Simulation summary

| Compound | Symmetry | Case | Theory | Remark | E_f [eV/atom] | measured |
|---|---|---|---|---|---|---|
| orthorhombic ZnTe | Cmcm | - | PBEsol | - | -0.14 | ZnTe (F-43m): formation enthalpy -30 kcal/mol (298 K) |
| rhombohedral Ti2CN | R-3m | - | LDA | doubtful: it includes the strain energy of another functional's geometry | -1.58 | - |
| rhombohedral Co3RuSi4 | R3 | - | LDA | doubtful: it includes the strain energy of another functional's geometry | -0.71 | - |
| tetragonal Al2NP | P-4m2 | - | PBE+D3(BJ) | - | -0.75 | - |
| Ca2TiRuO6 | I4/m | - | PBE | - | -2.45 | - |
| hexagonal MoIr | P-6m2 | - | PW91 | - | -0.21 | - |
| trigonal AgCuSn2 | P-3m1 | - | r2SCAN | doubtful: it includes the strain energy of another functional's geometry | 0.05 | - |
| orthorhombic AlTaO4 | Cmmm | - | SevenNet-0 (machine-learned potential) | - | -2.91 | - |
| Ge2SbInTe5 | P3m1 | P3m1 order with 30% unlike pairs | rVV10 | - | -0.15 | - |
| hexagonal SiGe3 | P63mc | - | PET-OMat-S (machine-learned potential) | - | 0.02 | - |
| monoclinic InGaAl2As2Sb2 | Cc | - | SevenNet-l3i5 (machine-learned potential) | - | -0.25 | - |
| hexagonal WMoTe4 | P-6m2 | - | r2SCAN+rVV10 | - | -0.19 | - |